DFT-r2SCAN run on SrLa31 in #221 finished: largest atomic moment = 0.58 μB, magnetisation = 0.00 T, size of the spin polarisation at Fermi level = 0.00 %, lead of parallel spins over the best other order = -72.5 meV per magnetic atom
DFT-r2SCAN run on BaLa2BeO5 in #14, neutral point defect V_{La} finished: change of the net moment by a vacancy = 0.00 μB
DFT-r2SCAN run on ThCu2Zn9 in #141 finished: bulk modulus = 112 GPa
r2SCAN+rVV10 run on In4SbP3 in #38, (100) face finished: surface energy = 0.68 J/m2